Calculations on monoclinic aluminum gallium telluride AlGaTe2 (Cm) with HISS+SOC (remark: doubtful: it includes the strain energy of another functional's geometry) yield an enthalpy of mixing ΔH_mix from the C2/m end members GaTe and AlTe of -10.42 meV/atom.